Formula	Theory	Ni–S internuclear separation for the new bond in the first-listed product [Å]	Mayer bond order of the new Ni-S bond in the first product	Partial atomic charge (Hirshfeld) on Ni in product 1 [e]	Length of the new hydrogen–carbon bond in the second reaction product [Å]	Mayer bond order of the new H-C bond in the second product
gas-phase protolysis NiCp2 + CH3SH → Ni(CH3S)Cp + CpH	ωB97X-D3(BJ)	2.13	1.15	0.22	1.11	0.92